DFT results

r²SCAN ΔSCF on r²SCAN+rVV10 geometries predicts that an F atom (bonded to 2 Al of the surface) of reacted XeF2 (split into Xe (with no bond to the surface) and 2 × F (on Al)) on amorphous Al2O3 with 7.2 OH per nm² (coverage 0.90 per nm²) (remark: not checked against measurements; one small patch, and a learned potential made the glass; the surface is metastable, as it has a lower form; other products may be lower) has a F 1s BE shift (reference: F attached to Xe in XeF₂ vapor) of -1.28 eV, a F 1s initial-state shift vs. Xe-bound F in XeF₂(g) of -1.18 eV and a screening term in ΔEB(F 1s) relative to Xe-bound F in XeF₂(g) of -0.10 eV.
HSE06 ΔSCF on r²SCAN+rVV10 geometries predicts that an F atom (bonded to C of the surface; accepting an H bond from O) of reacted XeF2 (split into Xe (with no bond to the surface), F (on Si) and CH3F (with CH3 from the slab, with no bond to the surface)) on α-cristobalite SiO₂(101) with OSiMe3 and OH coverages of 2.4 and 2.4 nm⁻² (coverage 0.61 per nm²) (remark: not checked against measurements; one of several forms of this termination; other products may be lower) has a F 1s BE shift (reference: F attached to Xe in XeF₂ vapor) of 0.35 eV.
r²SCAN ΔSCF on r²SCAN+rVV10 geometries predicts that an F atom (bonded to Si of the surface; 2.0 Å below the adsorbate-free surface's top heavy atom) of reacted XeF2 (split into Xe (with no bond to the surface) and 2 × F (on Si)) on dimerized Si(100) (2×1) with a monolayer of Cl, one on each dimer atom (coverage 0.85 per nm²) (remark: not checked against measurements; other products may be lower) has a F 1s BE shift (reference: F attached to Xe in XeF₂ vapor) of -0.26 eV, a F 1s initial-state shift vs. Xe-bound F in XeF₂(g) of 1.24 eV and a screening term in ΔEB(F 1s) relative to Xe-bound F in XeF₂(g) of -1.50 eV.
r²SCAN ΔSCF on r²SCAN+rVV10 geometries predicts that an F atom (in C2F3O2; bonded to C; one of 3 alike) of reacted CF3COOH (split into C2F3O2 (on Hf) and H (on O)) on amorphous HfO₂ with a surface OH density of 6.7 nm⁻² (coverage 0.84 per nm²) (remark: not checked against measurements; one small patch, and a learned potential made the glass; other products may be lower) has a F 1s BE shift (reference: F attached to C in CF₃COOH vapor) of -1.41 eV, a F 1s initial-state shift vs. C-bound F in CF₃COOH(g) of -0.49 eV and a screening term in ΔEB(F 1s) relative to C-bound F in CF₃COOH(g) of -0.92 eV.
RPBE ΔSCF on r²SCAN+rVV10 geometries predicts that an F atom (bonded to 3 Ru of the surface) of adsorbed atomic F on adsorbate-free Ru(0001) (coverage 0.99 per nm²) (remark: not checked against measurements) has a F 1s core-electron binding energy shift (ΔCEBE) relative to F bound to H in an isolated HF molecule once the adsorbate-free substrate's work function is added of -6.26 eV.
PBEsol ΔSCF on r²SCAN geometries predicts that the Al(Zr)–F(O) pair in monoclinic ZrO₂ in P2₁/c, #14 (charge 0, on the O site with 3 Zr at 2.05 to 2.16 Å, atom: F with 2 Zr at 2.20 to 2.27 Å, 1 Al at 2.36 Å and 5 O at 2.61 to 2.80 Å, part of the defect) (remark: such values missed their lab check, which had only other elements) has a F 1s binding energy minus that of fluorine substituting for oxygen in charge state +1 of -0.98 eV.